First-principles data

[HSE06@PBE] Cd2SSe (R3m), (11-20) surface, 8.4 Å film: calculated energy band gap = 2.36 eV
[SevenNet-l3i5 (machine-learned potential)] Ge2Si (Cm), neutral Ge vacancy (next to 1 Ge and 3 Si), 30-atom cell, Ge-rich: energy of formation = 2.27 eV
[mBJ] LuScTaNbO8 (P2): CBM effective mass = 3.01 m₀
[PBEsol] ordered In0.75Al0.25P(11-20) (P3m1), 10.2 Å thick layer: specific surface energy = 0.63 J/m^2
[PBEsol] NaSnP(11-20) (P63mc), 9.8 Å thick layer: E_vac − E_VBM = 3.76 eV
[AM05] AlBP2 (P-4m2) (remark: doubtful: the cell and its end members may not have kept one structure): mixing energy relative to BP and AlP in the F-43m structure = 251.2 meV/atom
[LDA] NiCuAl2(110) (P4/mmm), 10.2 Å thick layer: work function φ = 4.83 eV
[PET-OMat-S (machine-learned potential)] ordered Sn0.4Ge0.6 (Cm): K_0 = 47 GPa